Calculated properties

| formula | space group | theory | inverse range of the screening [Å⁻¹] |
|---|---|---|---|
| chalcopyrite copper thiogallate | - | a fit to the RPA's screening (on r2SCAN's bands) | 1.29 |
| rock salt strontium monosulfide | - | a fit to the RPA's screening (on r2SCAN's bands) | 1.25 |
| Al3O3N | R-3m | a fit to the RPA's screening (on r2SCAN's bands) | 1.47 |
| zinc-blende BeS | F-43m | a fit to the RPA's screening (on r2SCAN's bands) | 1.33 |
| delta-strontium metasilicate | - | a fit to the RPA's screening (on r2SCAN's bands) | 1.40 |
| ordered CdTe0.25Se0.75 | Pmm2 | a fit to the RPA's screening (on r2SCAN's bands) | 1.16 |
| stannite CuZn2GaSe4 | I-42m | a fit to the RPA's screening (on r2SCAN's bands) | 1.22 |
| RbSn3As3 | Pnma | a fit to the RPA's screening (on r2SCAN's bands) | 1.12 |
| Sr6ScAl(BO3)6 | R-3 | a fit to the RPA's screening (on r2SCAN's bands) | 1.45 |
| Lu2BeO4 (lutetium beryllium oxide) | Pnma | a fit to the RPA's screening (on r2SCAN's bands) | 1.44 |
| CdGaSbTe | R3m | a fit to the RPA's screening (on r2SCAN's bands) | 1.13 |
| LiBa2Al(CN2)4 | P212121 | a fit to the RPA's screening (on r2SCAN's bands) | 1.31 |
| BaSe3 (barium triselenide) | P-421m | a fit to the RPA's screening (on r2SCAN's bands) | 1.22 |
| ScSbTe3 | Pnma | a fit to the RPA's screening (on r2SCAN's bands) | 1.17 |
| 2H-carborundum | P63mc | a fit to the RPA's screening (on r2SCAN's bands) | 1.43 |
| sulvanite Cu3NbTe4 | P-43m | a fit to the RPA's screening (on r2SCAN's bands) | 1.24 |
| Al2MoO6 (aluminum molybdenum oxide) | P42/mnm | a fit to the RPA's screening (on r2SCAN's bands) | 1.42 |
| MgNiF6 (magnesium nickel fluoride) | R-3 | a fit to the RPA's screening (on r2SCAN's bands) | 1.37 |
| CaBiO3 (calcium bismuth oxide) | P21/c | a fit to the RPA's screening (on r2SCAN's bands) | 1.31 |
| MgHgSi2As4 | I-4 | a fit to the RPA's screening (on r2SCAN's bands) | 1.18 |
| Ca2VN3 (calcium vanadium nitride) | C2/c | a fit to the RPA's screening (on r2SCAN's bands) | 1.37 |
| La3BiO7 (lanthanum bismuth oxide) | Cmcm | a fit to the RPA's screening (on r2SCAN's bands) | 1.37 |
| aluminate sodalite Cd4Al6O12Te | - | a fit to the RPA's screening (on r2SCAN's bands) | 1.27 |
| β-hafnium molybdate | - | a fit to the RPA's screening (on r2SCAN's bands) | 1.38 |
| kesterite-type Ag2ZnGeS4 | - | a fit to the RPA's screening (on r2SCAN's bands) | 1.27 |
| ZnCN2 (zinc carbodiimide) | I-42d | a fit to the RPA's screening (on r2SCAN's bands) | 1.33 |
| LaYO2(O2) | Cm | a fit to the RPA's screening (on r2SCAN's bands) | 1.43 |
| MgHgSn2P4 (magnesium mercury tin phosphide) | I-4 | a fit to the RPA's screening (on r2SCAN's bands) | 1.18 |
| Föppl-structure dilithium peroxide | - | a fit to the RPA's screening (on r2SCAN's bands) | 1.42 |
| Sr2La2O5 (strontium lanthanum oxide) | Cmce | a fit to the RPA's screening (on r2SCAN's bands) | 1.41 |
| NaGe2N3 | Cmc21 | a fit to the RPA's screening (on r2SCAN's bands) | 1.36 |
| CaGaGeH | P3m1 | a fit to the RPA's screening (on r2SCAN's bands) | 1.23 |